Simulation summary

1. ordered Rb0.5K0.5Cl(11-20) surface [No. 166], t_film = 11.3 Å: PBE+D3(BJ) (remark: doubtful: it includes the strain energy of another functional's geometry) surface energy per unit area 0.35 J m-2
2. hexagonal Laves phase Al2Zr(10-10) surface, t_film = 9.1 Å: DFT-PBEsol surface energy per unit area 1.85 J m-2
3. tetragonal Si2W(110) surface [No. 139], t_film = 11.4 Å: DFT-PBE surface energy per unit area 2.27 J m-2
4. Ca2SrPBi [P4/mmm], (110) surface, 12.3 Å film: MACE-MPA-0 (machine-learned potential) surface energy per unit area 0.42 J m-2
5. Hg3S2Te(11-20) surface [No. 156], t_film = 8.8 Å: SCAN (remark: doubtful: it includes the strain energy of another functional's geometry) surface energy per unit area 0.10 J m-2
6. CsCl-type CuY(110) surface, t_film = 4.8 Å: DFT (LDA) (remark: doubtful: it includes the strain energy of another functional's geometry) surface energy per unit area 1.23 J m-2
7. ordered Ta0.5Nb0.5Al3(010) surface [No. 12], t_film = 7.7 Å: DFT-r2SCAN surface energy per unit area 2.19 J m-2
8. F3HMgZn(110) surface [No. 63], t_film = 13.5 Å: DFT-PBEsol surface energy per unit area 0.56 J m-2
9. wurtzite GaN [P63mc], (10-10) surface, 5.5 Å film: DFT-PBE (remark: doubtful: it includes the strain energy of another functional's geometry) surface energy per unit area 1.58 J m-2
10. SnGe3Se2Te2 [Cm], (010) surface, 4.1 Å film: DFT (LDA) (remark: doubtful: it includes the strain energy of another functional's geometry) surface energy per unit area 0.33 J m-2
11. CoMoNiSi6(100) surface [No. 107], t_film = 3.6 Å: DFT-PBE surface energy per unit area 1.42 J m-2
12. BiClSe(001) surface [No. 62], t_film = 15.6 Å: DFT-PBE surface energy per unit area 0.07 J m-2
13. PtTe2(11-20) surface [No. 164], t_film = 8.1 Å: DFT-PBE (remark: doubtful: it includes the strain energy of another functional's geometry) surface energy per unit area 0.78 J m-2
14. PdPtSi2(100) surface [No. 31], t_film = 7.1 Å: DFT-PBEsol surface energy per unit area 1.69 J m-2
15. Al2AsSb [R3m], (11-20) surface, 10.5 Å film: r2SCAN+rVV10 (remark: doubtful: it includes the strain energy of another functional's geometry) surface energy per unit area 0.78 J m-2
16. beta-Ga2O3 [C2/m], (100) surface, 11.9 Å film: RPBE (remark: doubtful: it includes the strain energy of another functional's geometry) surface energy per unit area 0.31 J m-2
17. CoMn2Pd(110) surface [No. 123], t_film = 4.1 Å: vdW-DF2 (remark: doubtful: it includes the strain energy of another functional's geometry) surface energy per unit area 1.58 J m-2
18. zinc-blende OZn(110) surface, t_film = 11.3 Å: DFT (LDA) (remark: doubtful: it includes the strain energy of another functional's geometry) surface energy per unit area 1.18 J m-2
19. CuO4Sr2(001) surface [No. 139], t_film = 6.1 Å: DFT-PBEsol surface energy per unit area 0.58 J m-2
20. PdTh(001) surface [No. 62], t_film = 5.8 Å: PET-MAD-S 1.6 (machine-learned potential) surface energy per unit area 1.42 J m-2
21. NiPt(100) surface [No. 12], t_film = 8.7 Å: CHGNet 0.3.0 (machine-learned potential) surface energy per unit area 1.24 J m-2
22. Pd5PtSi3(010) surface [No. 38], t_film = 5.6 Å: DFT-PBE surface energy per unit area 1.42 J m-2
23. hcp Ru(10-10) surface, t_film = 11.6 Å: DFT-r2SCAN surface energy per unit area 3.22 J m-2
24. ordered Hf0.5Ti0.5Si2(110) surface [No. 22], t_film = 8.5 Å: PET-MAD-S 1.6 (machine-learned potential) surface energy per unit area 2.29 J m-2